Calculations on NaTlPuF6 in P-31c with r2SCAN yield a net magnetic moment of 0.4 μB per atom.
Calculations on CsCeBeSe4 in P21/m with r2SCAN+rVV10 yield a net magnetic moment of 0.0 μB per atom.
With r2SCAN, we obtain for tetragonal CoFeZr4 in I422 a net magnetic moment of 0.0 μB per atom.
With r2SCAN, we obtain for rhombohedral RhZn3Zr2 in R-3m a net magnetic moment of 0.2 μB per atom.
Calculations on triclinic Cr3FeO24P6 in P1 with r2SCAN+U yield a net magnetic moment of 0.2 μB per atom.
With r2SCAN, we obtain for Ti4FeSb2 in I4/mcm a net magnetic moment of 0.0 μB per atom.
Calculations on monoclinic AgBiCl6Rb in C2 with r2SCAN+rVV10 yield a net magnetic moment of 0.0 μB per atom.
With r2SCAN, we obtain for orthorhombic La3SiZn3 in Imm2 a net magnetic moment of 0.0 μB per atom.
Calculations on monoclinic Li2Na2NpO4 in C2/m with r2SCAN+U yield a net magnetic moment of 0.0 μB per atom.
Calculations on monoclinic Co2La6N in C2/m with r2SCAN+rVV10 yield a net magnetic moment of 0.0 μB per atom.
Calculations on monoclinic AcBrO4Tc in C2/m with r2SCAN yield a net magnetic moment of 0.0 μB per atom.
With r2SCAN, we obtain for hexagonal Gd2Ni12P7 in P-6 a net magnetic moment of 0.0 μB per atom.
Calculations on monoclinic Mn3O6Sn in Pc with r2SCAN+U yield a net magnetic moment of 0.0 μB per atom.
With r2SCAN+U, we obtain for Mn2GaCr3O8 in R-3m a net magnetic moment of 0.1 μB per atom.
Calculations on triclinic LaMo4O14Y3 in P-1 with r2SCAN+U yield a net magnetic moment of 0.4 μB per atom.
Calculations on orthorhombic Ni2Pd3Pt3 in Pmmm with r2SCAN yield a net magnetic moment of 0.5 μB per atom.